Calculated properties

DFT (PBEsol) gives Zn6 on θ-TaN(0001) terminated by a full NH layer in place of the next N (most stable configuration found, no reaction with the surface) (remark: the same calculation in r2SCAN+rVV10 missed its lab check; includes a change of depth between the clusters; a larger cell may hold a lower, longer shape; an idealized termination) an E_4 + E_2 − E_N (adsorbed clusters, N the total number of atoms) of 1.62 eV.